Simulation summary

Crystal & Space group & System & Functional & Remark & Result \\
\hline
aqueous Si–Si hydrolysis of the silicon model cluster SiF₃–SiH₂OH & - & 3 further explicit waters, in pure water, associative path & B3LYP-D4/C-PCM & this method missed its lab check & free energy rise between the two structures that determine the ωB97M-V barrier (25 °C) 91.3 kJ mol⁻¹ \\
rhombohedral lanthanum aluminate & #167 & Pb_{Al} center & DD-RSH-CAM & spin-orbit coupling matters here, and is left out; r2SCAN misplaces the host's 4f levels; the host's gap may be too wide; this method missed its lab check & trap level E_t − E_v (+/-) 4.72 eV; trap depth E_c − E_t (+/-) 1.69 eV \\
splitting of surface-bound Ni(CH₃N(CH₂)CH₂CH₂N(CH₃)CH₃)Cl₂ into NiCl₂ and CH₃N(CH₂)CH₂CH₂N(CH₃)CH₃ adsorbates on the aluminum/nickel-terminated (110) face of NiAl & - & - & RPBE//rev-vdW-DF2 & this method puts whole depositions too far uphill & reaction energy relative to isolated adsorbed species, without coadsorbate interactions -0.10 eV \\
fluorinated alpha-Al₂O₃(0001), 10.2 F/nm² & - & reaction Al* + 3 F* + 2 NMe3(g) → Al vacancy + AlF3(NMe3)2(g) at a top Al atom (originally bonded to 3 F and 3 O), in a rebuilt form of the surface, 1.37 nm² cell & r2SCAN+rVV10 & not checked against measurements; the surface has many rebuilt forms, and lower ones may exist & energy change of the overall reaction per etched atom 1.58 eV \\
hydrogen-passivated silicon (001) surface with 2×1 periodicity & - & reaction SiCl4(g) + H* → SiCl3* + HCl(g) (exchange with a surface group; the two bonds swap partners) at a surface Si atom, 2.36 nm² cell & transition-state theory on HSE06-D3(BJ)//r2SCAN+rVV10 & not checked against measurements; another reaction may be faster & log k (base 10, s⁻¹) referenced to the adsorbed state, T = 800 °C 3.9; log k (base 10, s⁻¹) referenced to the adsorbed state, T = 1000 °C 5.3 \\
substitutional tin (Sn_In) with additional fluorine near the a-HfO₂/a-In₂O₃ heterointerface & - & 0.3 Å into the amorphous In2O3 from interface 1 & HSE06 & one site in one model; its depth differs with its charge; not checked against measurements & F binding energy with E_F at the conduction band edge of a-In₂O₃ (free-atom reference, positive = bound) 3.30 eV \\
amorphous In₃GaZn₂O₈ with an amorphous HfO₂ overlayer & - & O vacancy (charge 0; 0.5 Å into the amorphous In3GaZn2O8 from the interface; nearest its centre are Ga at 1.4 Å, Zn at 1.6 Å and Hf at 2.1 Å) in a stack & PBEsol on HSE06 geometries & atoms' shifts narrowly missed their lab check; one small model of the interface & initial-state ΔBE(O 1s) due to the defect (single atom, higher ΔBE of 2 site types 2.8 Å from defect center) 0.00 eV; initial-state O 1s binding energy shift due to the defect, for a single atom 2.9 Å from the defect centre 0.09 eV; initial-state O 1s core-level shift (CLS) in binding energy due to the defect for a single atom at 3.1 Å from its centre (3rd highest in value of 3 inequivalent sites there) -0.16 eV; defect-induced chemical shift of the oxygen 1s binding energy (initial state, one atom, 2nd highest value among 3 environments at 3.1 Å from the defect centre) -0.07 eV; initial-state O 1s BE shift due to the defect for the atom with the highest of 3 distinct values 3.1 Å from its center 0.01 eV; initial-state O 1s binding energy shift due to the defect, for a single atom 3.3 Å from the defect centre -0.15 eV \\
a-InGaZnO₄ & - & O atom (bonded to 1 In, 1 Ga and 2 Zn; 3.34 Å from the defect) at interstitial H (charge +1; as a hydroxyl; nearest metals In at 2.5 Å, Zn at 2.5 Å, Zn at 2.5 Å, Ga at 2.8 Å and Zn at 3.1 Å) & r2SCAN & such values missed their lab check; a learned potential made the glass & C_Q(¹⁷O) 2.80 MHz; electric field gradient asymmetry parameter 0.82 \\
HfZrO4 & Pc & W on Hf's site next to interstitial H, net spin 1 μB at charge +2 and 2 μB at charge +1, in a metastable form at charge +1 & r2SCAN & the pair isn't bound at some charges & mass-weighted displacement ΔQ between charge states +2 and +1 1.53 amu^½ Å; maximum atomic displacement between charge states +2 and +1 0.11 Å \\
A-type lanthanum oxide & - & (Al_{La}–Sr_{La}) defect complex, charge 0, spin 1/2, about C1 symmetry, nucleus: Al with 4 O at 1.79 to 1.81 Å, part of the defect, 3.36 Å from the atom with the most spin & DD-PBE0 on HSE06 geometries & a lower, rearranged state exists; the isotropic part lacks core polarization & isotropic hyperfine parameter a for ²⁷Al -4.47 MHz; ²⁷Al dipolar hyperfine coupling b (A_∥ = a_iso + 2b) 0.50 MHz \\
CaMgSi₂O₆ (amorphous) & - & reaction Mg-O + NH3 → Mg-NH2 + H-O of one molecule with one Mg-O bond, at one 1.99 Å bond picked as typical, with the attacked Mg bonded to 5 O, and the leaving O to 1 Si, 1 Mg and 1 Ca at angles of 101° and 114° to the bond & transition-state theory on r2SCAN+rVV10 & not checked against measurements; a learned potential made the glass; other bonds change too; may be several orders of magnitude too high; the search is unsure in glasses with a metal; the product is barely a minimum; no tunnelling or back reaction & decadic logarithm of the rate in s⁻¹, normalised per bond, with the dissolved molecules in equilibrium with 1 bar of gas at 25 °C -26.7 \\
In-Zn-O in the amorphous phase (In:Zn at. ratio 5:1) & - & In atom (with a share of the trapped electrons; neighbours O at 2.09, 2.14, 2.16 and 2.33 Å; nearest metal In at 2.95 Å; 2.38 Å from the defect) at an O vacancy holding one H (charge -1; as H on metal; the missing O was bonded to 3 In; nearest metals In at 1.8 Å, In at 2.1 Å, In at 2.4 Å, In at 3.4 Å and In at 3.6 Å) & r2SCAN & such values missed their lab check, which had only other elements; a learned potential made the glass; it may ionize in a larger cell; metals trap two of the electrons, and in HSE06 such forms are almost never as stable as charge +1; the sign means little, as η is near 1 & ¹¹⁵In quadrupolar coupling constant C_Q 160 MHz; electric field gradient asymmetry parameter 0.95 \\